First-principles data

| crystal | case | functional | remark | base-10 logarithm of the per-site net rate in s⁻¹ at 150 °C, assuming no competing reactions | base-10 logarithm of the per-site net rate in s⁻¹ at 250 °C, assuming no competing reactions | base-10 logarithm of the per-site net rate in s⁻¹ at 350 °C, assuming no competing reactions |
|---|---|---|---|---|---|---|
| amorphous HfO2 with 6.7 OH per nm² | reaction HfCl4 → HfCl3* + Cl* at a full inhibitor layer of butyl(dimethylamino)dimethylsilane (bound by SiMe2(nBu)(NMe2) + H* → SiC6H15* + C2H7N; 2.5 per nm²), less one molecule per cell,, 1.19 nm² cell, gas at 10 Pa | transition-state theory on r2SCAN+rVV10 | not checked against measurements; an unconfirmed saddle; one patch of a glass that a learned potential made; the product can fall back, so it assumes a further step that takes 1 s; with estimated vibrations | -6.4 | -4.9 | -4.5 |